Simulation summary

We ran HSE06 on r2SCAN+rVV10 geometries on α-In2Se3-type AlGaSe3 QL, atomic order Se-Al-Se-Ga-Se (bottom first) (the polar form is the one with its fourfold metal below, in a form with sixfold metals and the middle anion centred (AbCaB), on the polar form's lattice) (remark: not checked against measurements) and found that its total energy referenced to the polar state is 235.38 meV per 5-atom cell.
When Ga2Se2Te quintuple layer of α-In2Se3 type (Te-Ga-Se-Ga-Se from the top) (the polar form is the one with its fourfold metal below, in the reversed form with its fourfold metal above, on the polar form's lattice) is calculated with DFT (r2SCAN) (remark: not checked against measurements; the gap closes away from the polar form, so it's sensitive to the k-mesh), the total energy referenced to the polar state is 18.70 meV per 5-atom cell.
When a single layer of Al2Se3 adopting an α-In2Se3-type lattice (in a form with sixfold metals and the middle anion off-centre, on the polar form's lattice) is calculated with DFT (PBEsol) (remark: not checked against measurements), the total energy referenced to the polar state is 33.25 meV per 5-atom cell.
When an α-In2Se3-type monolayer of Al2SeTe2 (Te-Al-Se-Al-Te from the bottom) (in a form with sixfold metals and the middle anion centred (AbCaB), on the polar form's lattice) is calculated with DFT (r2SCAN) (remark: not checked against measurements), the total energy referenced to the polar state is 668.22 meV per 5-atom cell.
When a monolayer of In2SSe2 adopting the α-In2Se3 structure, layer sequence Se–In–Se–In–S from top to bottom (the polar form is the one with its fourfold metal below, in a form with sixfold metals and the middle anion off-centre, on the polar form's lattice) is calculated with DFT (LDA) (remark: not checked against measurements), the total energy referenced to the polar state is -60.16 meV per 5-atom cell.
When an α-In2Se3-type monolayer of Al2Se2Te (Se-Al-Se-Al-Te from the bottom) (the polar form is the one with its fourfold metal below, in a form that is polar, but stacked as AbBaC, on the polar form's lattice) is calculated with r2SCAN+rVV10 (remark: not checked against measurements), the total energy referenced to the polar state is 7.68 meV per 5-atom cell.
We ran DFT (PBEsol) on a single layer of Ga2S3 adopting an α-In2Se3-type lattice (in a form with sixfold metals and the middle anion off-centre, on its own relaxed lattice) (remark: not checked against measurements) and found that its total energy referenced to the polar state is 126.02 meV per 5-atom cell.
We ran DFT (PBEsol) on an α-In2Se3-type monolayer of In2Se2Te (Se-In-Te-In-Se from the bottom) (in a form that is polar, but stacked as AbBaC, on the polar form's lattice) (remark: not checked against measurements; rough, as the gap is nearly or fully closed; the gap closes away from the polar form, so it's sensitive to the k-mesh) and found that its total energy referenced to the polar state is 5.40 meV per 5-atom cell.
We ran r2SCAN+rVV10 on an α-In2Se3-type monolayer of In2S2Se (S-In-Se-In-S from the bottom) (in a form that is polar, but stacked as AbBaC, on its own relaxed lattice) (remark: not checked against measurements) and found that its total energy referenced to the polar state is 3.16 meV per 5-atom cell.
We ran DFT (PBEsol) on a single layer of In2O3 adopting an α-In2Se3-type lattice (in a form with sixfold metals and the middle anion centred (AbCaB), on the polar form's lattice) (remark: not checked against measurements) and found that its total energy referenced to the polar state is -290.26 meV per 5-atom cell.
When single-layer AlInSeTe2 with the α-In2Se3 structure, layer sequence Te–Al–Se–In–Te from the bottom (the polar form is the one with its fourfold metal below, in a form that is polar, but stacked as AbBaC, on the polar form's lattice) is calculated with DFT (r2SCAN) (remark: not checked against measurements), the total energy referenced to the polar state is 9.90 meV per 5-atom cell.
We ran DFT (r2SCAN) on an α-In2Se3-type monolayer of GaInSeTe2 (Te-Ga-Se-In-Te from the bottom) (the polar form is the one with its fourfold metal below, in a form that is polar, but stacked as AbBaC, on the polar form's lattice) (remark: not checked against measurements; the gap closes away from the polar form, so it's sensitive to the k-mesh) and found that its total energy referenced to the polar state is 17.50 meV per 5-atom cell.